Computed values

formula & space group & case & method & result \\
\hline
chalcopyrite ZnGeAs2 & I-42d & -2% uniaxial strain along [001] & CHGNet 0.3.0 (machine-learned potential) & minimum optical phonon frequency ω$_{min}$ at the Γ point (imaginary modes negative) -32.17 cm-1 \\
Mg$_4$Ga$_2$O$_7$ & P6$_3$/mmc, #194 & - & SevenNet-l3i5 (machine-learned potential) & minimum optical phonon frequency ω$_{min}$ at the Γ point (imaginary modes negative) 32.78 cm-1 \\
PbGe & P6$_3$mc, #186 & - & MACE-MPA-0 (machine-learned potential) & minimum optical phonon frequency ω$_{min}$ at the Γ point (imaginary modes negative) 28.68 cm-1 \\
ordered Ge$_{1.5}$Si$_{1.5}$N$_4$ & P3, #143 & - & PET-OMAD-S (machine-learned potential) & minimum optical phonon frequency ω$_{min}$ at the Γ point (imaginary modes negative) 136.4 cm-1 \\
zinc-blende gallium antimonide & - & biaxially strained by +1.5% in the (110) plane, cell otherwise fixed & PBE & minimum optical phonon frequency ω$_{min}$ at the Γ point (imaginary modes negative) 201.7 cm-1 \\
GaAl$_2$B$_3$P$_6$ & P3m1, #156 & - & MACE-MPA-0 (machine-learned potential) & minimum optical phonon frequency ω$_{min}$ at the Γ point (imaginary modes negative) 57.37 cm-1 \\
anti-CdCl2-type cesium oxide & R$\bar{3}$m, #166 & biaxially strained by +2.4% in the (0001) plane, cell otherwise fixed & PBEsol & minimum optical phonon frequency ω$_{min}$ at the Γ point (imaginary modes negative) 49.04 cm-1; ε$_∞$ (isotropic average) 4.467; isotropically averaged refractive index n(λ → ∞) 2.114 \\
MoSSe & P6$_3$mc, #186 & +1.6% strain applied along the [1$\bar{1}$00] axis & PET-OMat-S+D3(BJ) (machine-learned potential) & minimum optical phonon frequency ω$_{min}$ at the Γ point (imaginary modes negative) 26.61 cm-1 \\
wurtzite MgO & P63mc & -3% biaxial strain in the (11-20) plane & MACE-MPA-0 (machine-learned potential) & minimum optical phonon frequency ω$_{min}$ at the Γ point (imaginary modes negative) 181.5 cm-1 \\
NaGe$_2$ & P$\bar{3}$m1, #164 & - & PET-OMAD-S (machine-learned potential) & minimum optical phonon frequency ω$_{min}$ at the Γ point (imaginary modes negative) 120.8 cm-1 \\
matlockite-type SrFCl & P4/nmm, #129 & - & r2SCAN & minimum optical phonon frequency ω$_{min}$ at the Γ point (imaginary modes negative) 108.2 cm-1 \\
Ce$_3$Ga & Pm$\bar{3}$m, #221 & pressurized to 1 GPa & MACE-MPA-0 (machine-learned potential) & minimum optical phonon frequency ω$_{min}$ at the Γ point (imaginary modes negative) 26.05 cm-1 \\
ordered HgS$_{0.5}$Te$_{0.5}$ & P3m1, #156 & -0.5% equibiaxial strain in (0001) & PBEsol & minimum optical phonon frequency ω$_{min}$ at the Γ point (imaginary modes negative) 14.89 cm-1 \\
tungsten disulfide (WS$_2$) & P6$_3$/mmc, #194 & +1.2% equibiaxial strain in (0001) & PET-OMat-S+D3(BJ) (machine-learned potential) & minimum optical phonon frequency ω$_{min}$ at the Γ point (imaginary modes negative) 22.75 cm-1 \\
Cd2HgZnSe4 & Cm & - & Stillinger-Weber (force field) & minimum optical phonon frequency ω$_{min}$ at the Γ point (imaginary modes negative) 59.97 cm-1 \\
bismuth sulfide (Bi$_2$S$_3$) & R$\bar{3}$m, #166 & biaxially strained by +1.5% in the (0001) plane, cell otherwise fixed & r2SCAN+D3(BJ) & minimum optical phonon frequency ω$_{min}$ at the Γ point (imaginary modes negative) 39.38 cm-1 \\